DFT results

The reaction H* + H* → H2(g) (recombinative desorption) at two bonded surface atoms (Ga-H and N-H) on otherwise clean GaN(10-10), strained by +1.5% in its plane (1.35 nm² cell) was studied in r2SCAN+rVV10, where its ZPE contribution to the activation energy equals -0.15 eV and its ZPE(separated products) − ZPE(initial state) equals -0.24 eV. Within r2SCAN ΔSCF on r2SCAN+rVV10 geometries, a Zr atom (in a molecule with no bond to the surface; bonded to 4 N) of intact adsorbed Zr(NMe2)4 on α-cristobalite SiO2(101) with 2.4 OSiMe3 and 2.4 OH per nm² (coverage 0.61 per nm²) (remark: not checked against measurements; one of several forms of this termination; less sure for a transition metal in a compound) is found to have a ΔBE(Zr 3d5/2) relative to Zr bonded to 4 N in gas-phase Zr(NMe2)4 of -0.64 eV, an initial-state part of the Zr 3d5/2 shift (relative to Zr bonded to 4 N in gaseous Zr(NMe2)4) of -0.02 eV and a final-state (screening) part of the Zr 3d5/2 shift (relative to Zr bonded to 4 N in gaseous Zr(NMe2)4) of -0.62 eV.